Calculated properties

H-covered Nb(110) at a coverage of 19.6 H atoms/nm², starting from the clean surface, removal of one surface atom as Nb(g), 0.92 nm² surface cell / r2SCAN+rVV10 (remark: not checked against measurements; an upper bound) / energy of removal at the most favourable site found, using surface ligands where any are needed: 8.51 eV